Calculated properties

According to GGA-PBEsol, Br2 Cs2 F1 H1 Rb2 [#10] has an atomic volume of 34.2 A^3/atom.
At the r2SCAN+rVV10 level, InSe [C2/m] (+0.75% biaxial strain in the (100) plane) (remark: doubtful: it relaxed to a cell whose proportions differ from the given one's by over 8%) shows an atomic volume of 27.0 A^3/atom.
At the DFT-LDA level, Cl3 Cs1 K2 [#164] shows an atomic volume of 31.5 A^3/atom.
According to rVV10, Ge2 Te3 [#166] has an atomic volume of 28.9 A^3/atom.
According to r2SCAN+rVV10, WOBr3 [C2/m] (+2% uniaxial strain along [100]) has an atomic volume of 25.2 A^3/atom.
According to PET-OMat-S (machine-learned potential), K2CaCdSb2 [P-4m2] has an atomic volume of 35.5 A^3/atom.
At the GGA-PBEsol level, RhIr2 [I4/mmm] shows an atomic volume of 13.9 A^3/atom.
According to DFT-LDA, half-Heusler ZrPtPb has an atomic volume of 21.5 A^3/atom.
At the GGA-PBEsol level, Pt1 Zr2 [#71] shows an atomic volume of 19.4 A^3/atom.
At the OFR2 level, Ag2 Ba1 Pt3 [#191] shows an atomic volume of 19.7 A^3/atom.
At the HSE level, As1 Cu1 Sn1 Te1 [#160] shows an atomic volume of 27.3 A^3/atom.
According to GGA-PBEsol, Be1 P1 Sb3 Sn2 Zn1 [#1] has an atomic volume of 26.9 A^3/atom.